Simulation summary

TASK run on Hf-for-Si substitution near the HfO2/Si(001) interface, 1.3 Å into the Si from interface 2, the lower (001) face of Si against HfO2, at a site bonded to 4 Si (remark: one site in one model; shallow levels aren't counted; includes a wider rearrangement of the stack; its depth differs with its charge) finished: stable charge state at the Si VBM = 2 e, stable charge state with the Fermi level at the conduction band minimum of Si = 0.00 e
HSE06-D3(BJ)//r2SCAN+rVV10 with a ωB97M-V cluster correction run on NH2/H-terminated Si(100)-(2×1) (one of each per dimer, all NH2 on one side of the row), etch step (*Si)2(*SiH)Si(NH2) + HF(g) + HF(g) → (*Si)2SiF(NH2) + *SiH2 + HF(g) (HF breaking the Si-Si dimer bond, with a second HF as the proton's relay), simulation cell of 1.18 nm² (remark: not checked against measurements) finished: coadsorption energy E_coads of both reactant molecules (negative = bound) = -1.52 eV, ΣE(isolated products) − ΣE(isolated reactants) = -1.57 eV, energy of the adsorbed products relative to the separated reactants = -2.00 eV, desorption energy of the gas-phase product = 0.43 eV
HISS run on Si₂=N• dangling bond with added H near the polar-face Si3N4/Al0.25Ga0.75N interface, interface 2, Al0.25Ga0.75N (000-1) (N face)/amorphous Si3N4, d = 2.6 Å into the Si3N4 (remark: one site in one model; shallow levels aren't counted; a lower structure may be missing; a form with H as a separate proton is probably lower) finished: stable charge state across the Al0.25Ga0.75N band gap = 0.00 e
DFT (r2SCAN) run on Ti substituting for Si at the coincidence interface of tetragonal MoSi2(110) with Ti-terminated TiN(111), A = 0.71 nm² per solute, coincidence lattice of 4:9 surface meshes, azimuthal rotation 0.1°, TiN strained by 0.9% and 0.6% (remark: not checked against measurements; an idealized interface, with no sites tried inside the TiN) finished: solute segregation energy to the energetically preferred site from a substitutional site in bulk MoSi2 (negative if bound) = -0.62 eV
LC-ωPBE-D3(BJ)/SMD//B3LYP-D4 run on transformation of HOCl plus Si(OH)3(GeH3) into HCl plus Si(OH)3(OGeH3) under aqueous conditions, solutes in molecular (undissociated) form, 1 M in pure water, implicit solvation only (remark: checked against only a few measurements) finished: change in Gibbs energy on reaction at 25 °C = -382.6 kJ mol⁻¹
rev-vdW-DF2 run on the reaction CHC(O)CHCC* → CHCCHCC* + O* on Al/Ru-terminated RuAl(110) finished: length of the breaking C-O bond in the transition state = 1.85 Å, magnitude of the imaginary vibrational wavenumber at the saddle point, slab kept rigid = 453 cm⁻¹, net QTAIM charge on the adsorbate in the transition state = -2.83 e, ΔE_ZPE‡ for the forward reaction = -0.07 eV
PBEsol on r2SCAN geometries run on Mo2N (I4_1/amd, No. 141), Pt interstitial migration (remark: not checked against measurements; the host's order may not be its lowest; the perfect host can distort, which makes this less sure; a lower, disordered structure isn't counted) finished: 3D migration barrier = 2.45 eV, solution energy at the highest saddle point, relative to bulk Pt = 6.85 eV
TASK run on interstitial H near the interface of pseudomorphic In0.5Ga0.5P on GaAs(001), 4.2 Å into the GaAs from interface 1, bonded to 1 As + 1 Ga at charge +1, bonded to 1 Ga at charge -1 (remark: one site in one model; the same calculation in HSE06 missed its lab check) finished: thermodynamic charge-state transition energy (+1/-1) from the valence band top of GaAs = 0.78 eV
r2SCAN with semicore states run on amorphous In-Ga-Zn oxide (In:Ga:Zn = 2:3:1), O atom (bonded to 1 In and 2 Ga at 1.90 to 2.14 Å), defect-free, quenched sample 4 (remark: such values missed their lab check; a learned potential made the glass) finished: electric quadrupole coupling constant C_Q of the O-17 nucleus = 5.67 MHz
r2SCAN+rVV10 run on Ru(0001), with a quarter layer of O in hcp hollows (2×2), band of the Ru-C stretch of CH bonded to two C and Ru (mixed with the antisymmetric Ru-C stretch of C bonded to two C and three Ru; one mode per cell) at the reacting site after the step RuCp2 → C10H9Ru* + H* (RuCp2 dissociates at a C-H bond of a ring), 1.0 nm² cell (remark: the product may have lower forms) finished: avg. bond length (stretching bonds) = 2.186 Å, bond-projected interatomic force constant in Cartesian coordinates = 6.2 eV/Å², share of the assigned vibration in the band = 26 %
r2SCAN+rVV10 run on amorphous InGaZnO4 surface with 6.9 OH groups per nm², band of the bend of OH bonded to two Zn (the lower in wavenumber of 2 such; one mode per cell) at the reacting site before the step O-H* + O-AlCl2* → (O)2AlCl* + HCl (earlier: AlCl3 monomer binds at O-H and loses Cl as HCl), in-plane cell area of 1.2 nm² (remark: not checked against measurements; one small patch, and a learned potential made the glass; other bonds also changed, which the equation doesn't show) finished: IR intensity per cell with the field normal to the surface = 1.2 km/mol
HSE06 ΔSCF on r2SCAN geometries run on amorphous indium-gallium oxide (1:2 In:Ga), Ga atom (neighbours O at 1.84, 1.85, 1.88, 1.95 and 2.07 Å; nearest metal Ga at 2.84 Å), pristine, quenched model 4 (remark: not checked against measurements; a learned potential made the glass) finished: ΔBE(Ga 2p) relative to the Ga mean in the defect-free film = -0.20 eV
optB88-vdW//rev-vdW-DF2 run on the reaction AlBr* → Al* + Br* on Al-terminated D023-ZrAl3(110) (remark: the same calculation in rev-vdW-DF2 missed its lab check) finished: activation energy (E_a) relative to the adsorbed reactant state = 0.23 eV, transition-state level on the energy profile, with the gas-phase reactant as zero = -1.60 eV
r2SCAN+rVV10 run on Si_1 on W(100) (remark: the slab's magnetism may be an artefact) finished: d_TS(ad–W), shortest, lowest-barrier hop = 2.45 Å, z_TS − z_top(clean) for the lowest-barrier hop = 1.75 Å, Bader charge at the saddle point of the lowest-barrier hop = -0.28 e, absolute Hirshfeld spin moment of the adatom at the saddle point of the easiest hop = 0.00 μB
DD-PBE0 on HSE06 geometries run on alpha-GaN, Ca dopant on a Ga site paired with a Zn dopant on a Ga site, charge -1, spin 1/2, about Cs symmetry, nucleus: Ca with 4 N at 2.21 to 2.26 Å, part of the defect, 2.23 Å from the atom with the most spin (remark: the isotropic part lacks core polarization) finished: ⁴³Ca Fermi contact coupling = -13.9 MHz, anisotropic ⁴³Ca hyperfine constant b (A∥ = a + 2b) = -6.60 MHz
DFT (r2SCAN) run on amorphous gallium-zinc oxide (1:2 Ga:Zn), 20 non-hydroxyl O atoms (those within 4 Å of the defect) at an O vacancy holding two H (charge +2; as one H on metal and a hydroxyl; the missing O was bonded to 2 Ga and 1 Zn; nearest metals Ga at 1.9 Å, Ga at 1.9 Å, Ga at 2.9 Å, Zn at 3.0 Å and Zn at 3.3 Å) (remark: not checked against measurements; a learned potential made the glass; without the cell's charged background, about 0.2 eV higher per unit of positive charge) finished: mean O 1s binding energy shift in the initial-state approximation, relative to the same atoms without the defect = 0.16 eV
r2SCAN+rVV10 run on clean Rh(111), band of the C-H stretch of CH bonded to two C and Co (5 modes per cell) at the reacting site after the step CoCp(CO)2 → Co(C5H5)(CO)* + CO*, in-plane cell area of 1.0 nm² (remark: such values missed their lab check in r2SCAN+rVV10; the product may have lower forms) finished: harmonic wave number of the lowest-energy mode in the band = 3191 cm⁻¹, highest harmonic frequency in the band = 3238 cm⁻¹
transition-state theory on rev-vdW-DF2//r2SCAN+rVV10 run on rutile TiO2 (110) with no adsorbates, reaction SiH3(NiPr2) → SiH3* + NiPr2* (dissociative adsorption), A = 1.15 nm² per surface cell (remark: r2SCAN+rVV10 missed its lab check on barriers; sensitive to the slab's thickness) finished: log10 of the rate constant in s⁻¹ from the adsorbed state at 100 °C = -0.8, log10 of the rate constant in s⁻¹ from the adsorbed state at 200 °C = 2.0, log10 of the rate constant in s⁻¹ from the adsorbed state at 300 °C = 3.9, log10 of the rate constant in s⁻¹ from the adsorbed state at 400 °C = 5.2
DFT (r2SCAN) run on arsenic vacancy with an added chlorine atom near the interface of Al2O3 deposited on cation-terminated In0.5Ga0.5As(001), 2.0 Å into the In0.5Ga0.5As from interface 1, its upper cation-terminated (001) face against Al2O3 (remark: one site in one model; includes a wider rearrangement of the stack; not checked against measurements) finished: energy of reaction for passivation, with the atomic chemical potential fixed by Cl2 molecules and E_F at the centre of the In0.5Ga0.5As band gap (negative if energy is released) = -2.23 eV, passivation ΔE (exothermic negative) for reaction with HCl giving off 1/2 H2, Fermi level at gap center of In0.5Ga0.5As = -1.26 eV
PBE0-D3(BJ)/SMD//B3LYP-D4 run on aqueous cleavage of the Si-As bond of SiF3-AsH2 (a cluster model of arsenic-doped silicon) by water, associative pathway in pure water, 3 extra explicit H2O (remark: this method missed its lab check) finished: Gibbs free energy of activation ΔG‡ at 25 °C for the greatest climb from the reactants or any previously reached minimum = 44.0 kJ mol⁻¹, log10(k_Eyring/s⁻¹) per bond at 25 °C in pure water = 5.1
DD-RSH-CAM run on greenockite (CdS), Se dopant on a S site (remark: a charge may not be stable; a further charge may be stable) finished: maximum stable charge state, q_max = 2 e, lower end of the stable charge-state range = 0.00 e
DFT (PBEsol) run on bare α-quartz SiO2(0001), closed by siloxane bridges, band of the Si-O stretch of O bonded to Hf and Si (one mode per cell) at the reacting site after the step HfCl4 → HfCl3* + Cl*, 1.4 nm² cell (remark: the product may have lower forms) finished: avg. bond length (stretching bonds) = 1.620 Å
collision-limit rate theory on CCSD(T)//ωB97X-D3(BJ) run on metathesis reaction Ti(CH3)2Br2 + Al(CH3)3 → Ti(CH3)3Br + Al(CH3)2Br in the gas phase (remark: not checked against measurements; no saddle was found, and the real rate may be far lower) finished: upper-bound log₁₀[k_∞(100 °C)/(cm³ molec⁻¹ s⁻¹)] = -12.1, upper-bound log₁₀[k_∞(200 °C)/(cm³ molec⁻¹ s⁻¹)] = -11.3, upper-bound log₁₀[k_∞(300 °C)/(cm³ molec⁻¹ s⁻¹)] = -10.8, upper-bound log₁₀[k_∞(400 °C)/(cm³ molec⁻¹ s⁻¹)] = -10.5
DFT (r2SCAN) run on zinc-blende GaAs (F-43m, No. 216), N dopant on an As site paired with the H interstitial, total magnetic moment 1 μB for q = 0 and 0 μB for q = -1, metastable configuration at q = 0 (remark: such values missed their lab check) finished: energy released on relaxing charge state -1 from the equilibrium geometry of charge state 0 to its own = 0.70 eV
hybrid DFT (HSE06) run on monoclinic ZrO2 (P2_1/c, No. 14), Al dopant on a Zr site paired with a F dopant on an O site, charge +1, spin 1/2, on the O site with 3 Zr at a mean 2.09 Å, about C1 symmetry, nucleus: O with 1 Al at 1.98 Å and 3 Zr at 2.15 to 2.34 Å, 2.68 Å from the atom with the most spin (remark: a lower, rearranged state exists) finished: ¹⁷O A_iso = -2.37 MHz, ¹⁷O anisotropic HFCC A_aniso (A∥ = A_iso + 2A_aniso) = -4.14 MHz, electric quadrupole interaction constant eQV_zz/h of O-17 = 1.20 MHz, η_EFG = 0.65, Voronoi spin population of the atom = 0.021 electrons, PAW-sphere p spin population of the atom = 0.020 electrons
PBEsol on r2SCAN+rVV10 geometries run on a shorted capacitor of wurtzite Al0.67Sc0.33N (0001) on W(110) and under Al(111), 8 cation planes thick, ordered alloy with zigzag chains of the rarer cation, bcc W and fcc Al strained to fit the film, abrupt single-domain model, at the top electrode (remark: the same calculation in r2SCAN+rVV10 missed its lab check; an electrode reconstructed; includes any change in the interface's bonding) finished: Φ_n(P away from electrode) − Φ_n(P toward electrode) = -0.08 eV
HSE06 on r2SCAN geometries run on amorphous oxide with a metal composition of In:Ga:Zn = 3:1:1, O atom (bonded to 2 In and 1 Ga; to 2 In and 2 Zn without the defect; 3.60 Å from the defect) at interstitial H (charge -1; as a hydroxyl; nearest metals Zn at 2.4 Å, In at 2.6 Å, Ga at 2.6 Å, In at 2.7 Å and In at 2.9 Å) (remark: such values missed their lab check; a learned potential made the glass; metals trap two of the electrons, and in HSE06 such forms are almost never as stable as charge +1; includes a lasting rearrangement of the glass) finished: electric quadrupole coupling constant C_Q of the O-17 nucleus = 4.10 MHz
r2SCAN+rVV10 run on free-standing monolayer h-BN with a four-atom hole (one N and its three neighbours) whose 6 rim atoms each carry one H, plus one adsorbed Re atom, at the site where it adsorbs (remark: this method missed its lab check) finished: distance from the sheet's mid-plane = 2.94 Å
DFT (PBEsol) run on one adsorbed Y atom on the bare (110) surface of InP (remark: the same calculation in r2SCAN+rVV10 missed its lab check on barriers; the adatom is metastable, as it's lower once it enters or rearranges the surface; it may sink or react before it hops; it lies within the top layers, so is no ordinary adatom) finished: adatom migration barrier for hopping in the most favourable direction = 0.756 eV, activation energy for surface diffusion by hopping, second-lowest-barrier direction = 1.451 eV
rev-vdW-DF2//r2SCAN+rVV10 run on InF3(01-12) facet, reaction In* + DME(g) → In(DME)* (DME = 1,2-dimethoxyethane) at a top In atom (originally bonded to 6 F), surface area of 1.17 nm² per cell (remark: not checked against measurements) finished: ΔE of ligand uptake = -1.08 eV
r2SCAN on HSE06 geometries run on beta-Si3N4 (P63/m), Mg on Si's site next to Ti on Si's site, charge -1, spin 1/2, about C1 symmetry, nucleus: Si with 4 N at 1.72 to 1.74 Å, 1.74 Å from the atom with the most spin, the lower in isotropic coupling's size of 2 such finished: Voronoi spin population of the atom = 0.003 electrons
r2SCAN-D4/SMD//B3LYP-D4 run on aqueous cleavage of the Si-N bond of Si(SiH3)3-NHSiH3 (a cluster model of silicon-rich nitride) by water, associative pathway in pure water, 3 extra explicit H2O (remark: this method missed its lab check; ωB97M-V's Si-N barriers are far below those from measured etch rates) finished: Gibbs free energy of activation ΔG‡ at 25 °C for the greatest climb from the reactants or any previously reached minimum = 90.9 kJ mol⁻¹, log10(k_Eyring/s⁻¹) per bond at 25 °C in pure water = -3.1